compound	symmetry	system	theory	remark	activation energy for Si-vacancy-mediated diffusion at equilibrium under Ti-rich conditions, referenced to the most stable site [eV]	equilibrium Ea for Si-vacancy-assisted diffusion from the ground-state site, Si-rich [eV]
TiSi2	Fddd	dissolved Zn, chemical potentials bounded by the elemental phases or spontaneous vacancy formation, competing compounds not considered	RPBE on r2SCAN geometries	the same calculation in r2SCAN missed its lab check	2.20	2.98